## tetragonal Cs2Au (I4/mcm)
r2SCAN results
volume: 55.0 Å³ per atom

## cubic PaP (Fm-3m)
PBEsol results
logarithmic mean energy of the phonons that couple: 13.4 meV
product of λ and the phonons' mean square energy: 28 meV²

## tetragonal Pt5HgSe (P4/mmm)
r2SCAN+rVV10, from the Fermi surface results
mean plasma frequency: 3.47 eV

## orthorhombic SrZn4O5 (Amm2), temperature: 300, carriers: electrons, doping: 19
r2SCAN results
electronic permittivity, as AMSET was given it: 4.1
static permittivity, as AMSET was given it: 10.2
polar phonon's effective energy: 61 meV
longitudinal modulus, as AMSET was given it: 182 GPa